First-principles data

Calculations on SrI4 in C2/m with r2SCAN yield a compression modulus of 8 GPa.